Formula & Space group & Method & Result \\
\hline
Fe$_2$As$_2$O$_7$·2H$_2$O & P2$_1$/c & HSE06 & max. abs. magnetic moment per Fe atom (within atomic spheres) 3.47 μ_B \\
VAs$_2$O$_7$ & P2$_1$ & HSE06 & max. abs. magnetic moment per V atom (within atomic spheres) 0.80 μ_B \\
KLi6ZrO6 & R-3m & HSE06 & max. abs. magnetic moment per O atom (within atomic spheres) 0.17 μ_B \\
YNi(SO4)(OH)3 & Pnma & HSE06 & max. abs. magnetic moment per Ni atom (within atomic spheres) 1.72 μ_B \\